tetragonal Au3 Cu2 V1 (P4/mmm, No. 123) was studied in r2SCAN + spin-orbit coupling, where its orbital moments (spins along c, V) equals -0.003 μB and its orbital moments (spins along a, V) equals 0.007 μB.
α-SrUO4(11-20) with a cubic SrTiO3(110) overlayer was studied in r2SCAN+rVV10, where its interface dipole equals 2.53 eV.
orthorhombic Ag3 Ba4 Pt1 (Pmm2, No. 25) was studied in r²SCAN, where its field gradient Vzz (Pt) equals -12.9 ×10²¹ V/m² and its field gradient's asymmetry (Pt) equals 0.67.
rhombohedral Br8 Cs2 Hg1 Sn3 (R3m, No. 160) was studied in r2SCAN+rVV10, where its field gradient Vzz (Hg) equals -6.30 ×10²¹ V/m², its field gradient's asymmetry (Hg) equals 0.00, its quadrupole coupling size (Hg) equals 58.9 MHz and its highest NQR line (Hg) equals 29.5 MHz.
Within r²SCAN, tetragonal Au1 Bi1 Pd2 (P4/mmm, No. 123) is found to have a quadrupole coupling size (Au) of 111 MHz and a highest NQR line (Au) of 55.5 MHz.
Sr8Zn2Ga (C2/m) was studied in r²SCAN, where its quadrupole coupling size (Ga) equals 13.0 MHz and its highest NQR line (Ga) equals 6.87 MHz.
Within r²SCAN, Hf2ZrAu6 (C2/m) is found to have a field gradient Vzz (Hf) of 9.71 ×10²¹ V/m², a quadrupole coupling size (Hf) of 792 MHz and a highest NQR line (Hf) of 169 MHz.
Within r²SCAN, hexagonal calcium iridate (CaIrO3) (P6_322, No. 182) is found to have a quadrupole coupling size (Ir) of 482 MHz and a highest NQR line (Ir) of 241 MHz.
Within r²SCAN, orthorhombic Al2 Ca5 N4 (Cmce, No. 64) is found to have a formation energy of -1.1 eV per atom.
Ir-193 Moessbauer spectrometry of cubic Ir1 La1 P1 (P2_13, No. 198) was studied in r²SCAN, where its quadrupole splitting (Ir) equals 4.95 mm/s, its field gradient Vzz (Ir) equals 32.1 ×10²¹ V/m² and its field gradient's asymmetry (Ir) equals 0.00.
Within GW (G0W0@r2SCAN), AgCuCdSiSe4 (I-4) is found to have a calculated band gap of 1.4 eV.
Measurements on MgCu2 (Fd-3m) find a bulk modulus of 88.8 GPa (single crystal, 200 K, adiabatic, from single-crystal elastic constants). Within AM05, cubic Laves phase MgCu2 is found to have a bulk modulus of 101 GPa.
Within r²SCAN, Y3Si2 (Immm) is found to have a field gradient's asymmetry (Si) of 0.32.
BaSr2TiO5 (Immm) was studied in r²SCAN, where its electron polaron mass equals 7.6 m_e.
Within r²SCAN, Au-197 Moessbauer spectrometry of orthorhombic Au1 Ga1 Ti1 (Immm, No. 71) is found to have a quadrupole splitting (Au) of 1.73 mm/s, a field gradient Vzz (Au) of 15.9 ×10²¹ V/m² and a field gradient's asymmetry (Au) of 0.41.
A Sb-on-Sn substitution (Sb_Sn) in hexagonal O9 Si3 Sn1 Sr1 (P-6c2, No. 188) (in the growth that favours it most) was studied in r2SCAN with HSE06 band edges, where its formation energy with Fermi level at valence band top (charge 0) equals 1.48 eV.
Within r²SCAN, tetragonal Au2 Eu1 Ge2 (I4/mmm, No. 139) is found to have a field gradient's asymmetry (Eu) of 0.23, a field gradient Vzz (Au) of -5.11 ×10²¹ V/m² and a field gradient's asymmetry (Au) of 0.01.
Within HSE06, SrMnAsO6 (P312) is found to have a sizes of the largest moments within atomic spheres (Mn) of 2.56 μB and a sizes of the largest moments within atomic spheres (O) of 0.17 μB.
Within r2SCAN+U+rVV10, monoclinic Ca1 Cl6 Fe1 (C2/c, No. 15) is found to have an energy above hull of 122 meV/atom and a density of 2.54 g/cm³.
Au-197 Moessbauer spectrometry of tetragonal Au1 Ba1 Ni1 P1 (P4/nmm, No. 129) was studied in r²SCAN, where its quadrupole splitting (Au) equals 4.50 mm/s, its field gradient Vzz (Au) equals 42.4 ×10²¹ V/m² and its field gradient's asymmetry (Au) equals 0.00.
A Ti-on-Al substitution (Ti_Al) in orthorhombic alumina (Al2O3) (Pna2_1, No. 33) (site 4a at 0.17 0.03 0, in the growth that favours it most) was studied in r2SCAN with HSE06 band edges, where its formation energy with Fermi level in mid gap equals -0.10 eV.
Within r²SCAN, monoclinic Pt2 Rh6 Ta1 (C2/m, No. 12) is found to have a field gradient Vzz (Ta) of 2.36 ×10²¹ V/m², a field gradient's asymmetry (Ta) of 0.78, a quadrupole coupling size (Ta) of 181 MHz, a highest NQR line (Ta) of 36.3 MHz, a field gradient Vzz (Pt) of -3.36 ×10²¹ V/m² and a field gradient's asymmetry (Pt) of 0.16.
orthorhombic Ag2 Al1 Bi1 S4 (Pmn2_1, No. 31) was studied in r2SCAN shifted to the HSE06 gap + spin-orbit coupling, where its direct absorption at 589 nm equals 5.2 per μm.
cubic lanthanum zirconate (La2Zr2O7) (Fd-3m, No. 227) was studied in r²SCAN, where its electron polaron mass equals 2.8 m_e.
Within r²SCAN, a neutral Mg vacancy defect (Vac_Mg) in schafarzikite-type MgSb2O4 (Mg-rich) is found to have a unrelaxed formation energy of 10.19 eV.
rhombohedral Ga3 Mn1 Sc4 (R-3m, No. 166) was studied in r2SCAN + spin-orbit coupling, where its orbital moments (spins along c, Mn) equals 0.009 μB and its orbital moments (spins along a, Mn) equals 0.016 μB.
orthorhombic Cs1 F5 Hg1 (Imma, No. 74) was studied in r²SCAN, where its field gradient Vzz (Hg) equals -28.5 ×10²¹ V/m² and its field gradient's asymmetry (Hg) equals 0.05.
hexagonal Au1 Ba3 Ge2 In3 (P-62m, No. 189) was studied in r²SCAN, where its field gradient Vzz (Au) equals -5.09 ×10²¹ V/m² and its field gradient's asymmetry (Au) equals 0.00.
Hf on Nb's site in R-Nb2O5 (C2/m) (in the growth that favours it most) was studied in r2SCAN with HSE06 band edges, where its formation energy with Fermi level in mid gap equals 1.30 eV.
TiFeAl (Pnma) was studied in r2SCAN + spin-orbit coupling, where its orbital moments (spins along a, Ti) equals -0.016 μB, its orbital moments (spins along a, Fe) equals 0.042 μB, its orbital moments (spins along c, Ti) equals -0.018 μB and its orbital moments (spins along c, Fe) equals 0.053 μB.
Within r²SCAN, triclinic Na2Zn(SeO4)2·2H2O (P-1, No. 2) (at 300 K) is found to have a four phonon percent of heat carrying phonons scattering of 19.
Within GW (G0W0@HSE06), SrAgAs (P63/mmc) is found to have a calculated least direct gap of 0.47 eV, a calculated band gap with spin-orbit coupling of 0.42 eV and a calculated least direct gap with spin-orbit coupling of 0.42 eV.